Computed values

gaseous Ru(triaz)3, triaz: 1,3-diisopropyltriazenido
functional: PBE0-D3(BJ)
d(Ru-N), centre to ligand: 2.051 angstrom
IAO partial charge of the central Ru atom: 0.94 e
QTAIM charge on the central Ru: 1.43 e

gaseous Ru(N2)⁻, doublet, anion of: (dinitrogen)ruthenium
functional: ωB97X-D3(BJ)
central atom–ligand distance d(Ru–N): 1.808 angstrom

transition state of the gas-phase reaction Ru(cyclo[CHCHCHCHN])(EtCp) + Si(NH2)4 → Ru(EtCp)(NH2) + Si(NH2)3(cyclo[NCHCHCHCH]), singlet path, step 2 of 2; second reactant: a molecular model of an amino group; surface modeled: silicon nitride
functional: ωB97X-D3(BJ)
r(Ru–N) of the scissile bond: 2.93 angstrom
MBO of the Ru–N bond that breaks in the reaction: 0.03
r(Si–N) of the scissile bond: 1.81 angstrom
MBO of the Si–N bond that breaks in the reaction: 0.92
d(Ru–N) for the bond formed by the reaction: 2.22 angstrom
Mayer bond order of the new Ru–N bond made by the reaction: 0.36

gaseous Ru(NMe2)2⁺, doublet, cation of: bis(dimethylamido)ruthenium
functional: ωB97X-D3(BJ)
central atom–ligand distance d(Ru–N): 1.809 angstrom
bond angle ∠(N–Ru–N): 112 deg

gaseous Ru(NMe2)⁻, triplet, anion of: (dimethylamido)ruthenium
functional: ωB97X-D3(BJ)
R_Ru–N: 1.937 angstrom

reactant complex of the gas-phase reaction Ru(cyclo[CHCHCHCHN])(EtCp) + Si(NH2)4 → Ru(EtCp)(NH2) + Si(NH2)3(cyclo[NCHCHCHCH]), singlet; second reactant: a molecular model of an amino group; surface modeled: silicon nitride
functional: ωB97X-D3(BJ)
r(Ru–N) of the scissile bond: 2.18 angstrom
MBO of the Ru–N bond that breaks in the reaction: 0.40
r(Si–N) of the scissile bond: 1.72 angstrom
MBO of the Si–N bond that breaks in the reaction: 1.13
d(Ru–N) for the bond formed by the reaction: 4.10 angstrom
Mayer bond order of the new Ru–N bond made by the reaction: 0.00

gaseous Ru(N2)⁺, quartet, cation of: (dinitrogen)ruthenium
functional: ωB97X-D3(BJ)
central atom–ligand distance d(Ru–N): 2.115 angstrom

gas-phase ligand-exchange reaction RuCl4 + SiH3N(CH3)2 → Ru(N(CH3)2)Cl3 + SiH3Cl
functional: ωB97X-D3(BJ)
newly formed Ru–N bond distance in product 1: 1.77 angstrom
MBO of the newly formed Ru–N bond in product 1: 1.29
Hirshfeld partial charge on the Ru atom of the first product: 0.50 e
new Si–Cl bond length in the second product: 2.05 angstrom
Si-Cl Mayer BO (bond formed, product 2): 1.13
Hirshfeld charge at the Si center of the second product: 0.34 e

gaseous Ru(iPr-fmd)3, iPr-fmd: N,N'-diisopropylformamidinato
functional: PBE0-D3(BJ)
d(Ru-N), centre to ligand: 2.084 angstrom
IAO partial charge of the central Ru atom: 1.01 e
QTAIM charge on the central Ru: 1.41 e